With r²SCAN, we obtain for ScGaAl2N4 (P-42m, tetragonal) a harmonic average of the effective mass of holes over crystal directions of 2.464 m₀.